crystal  symmetry  case  theory  magnetization M [μB per atom]
NbCrF$_{6}$  P4/mmm, #123  -  DFT-LDA  0.27
PtPdCo$_{2}$  P$\bar{1}$, #2  -  DFT (r2SCAN)  1.21
Pt$_{2}$CoHf  I4/mmm, #139  (1 0 0) face, t$_{film}$ = 5.8 Å  DFT (PBEsol)  0.34
NiRb$_{2}$Cl$_{5}$  I4mm, #107  -  PBEsol+SOC  0.12